DFT results

| Compound | System | Functional | Remark | Result |
|---|---|---|---|---|
| Ru(0001) (clean surface) | reaction Hf(NEtMe)4 → C12H31HfN4* + H* (by C-H scission; Hf(NEtMe)4 = tetrakis(ethylmethylamido)hafnium) at a full inhibitor layer of 3-hexyne (bound by hexyne → C6H9* + ½ H2; 3.2 per nm²), less one molecule per cell,, cell footprint 1.57 nm², gas pressure set to 10 Pa | transition-state theory on rev-vdW-DF2//r2SCAN+rVV10 | not checked against measurements; a product has no bond to the surface, and might desorb; an unconfirmed saddle; with estimated vibrations | log10(k_rev/s⁻¹) at 250 °C 8.9 |
| W(110) (clean surface) | reaction Si(nBu)(OH)3 → C4H11O3Si* + H* (by O-H scission; Si(nBu)(OH)3 = butyltrihydroxysilane), cell footprint 1.13 nm², gas pressure set to 10 Pa | transition-state theory on rev-vdW-DF2//r2SCAN+rVV10 | this method missed its lab check on sticking probabilities; with estimated vibrations | log10(k_rev/s⁻¹) at 250 °C -4.0; log10 of the reactive sticking probability at 250 °C 0.0 |
| clean TiN(100) | reaction [C4H12NSi]* + Zr(NMe2)4 → NMe2* + [C4H12NSi]Zr(NMe2)3* (Zr(NMe2)4 = tetrakis(dimethylamido)zirconium) at a full inhibitor layer of bis(dimethylamino)dimethylsilane (bound by SiMe2(NMe2)2 → SiC4H12N* + C2H6N*; 1.1 per nm²), cell footprint 1.78 nm², gas pressure set to 10 Pa | transition-state theory on rev-vdW-DF2//r2SCAN+rVV10 | not checked against measurements; a higher saddle may lie on the way; from a constrained structure, not a true saddle; other bonds change too; with estimated vibrations | log10(k_rev/s⁻¹) at 250 °C -0.3 |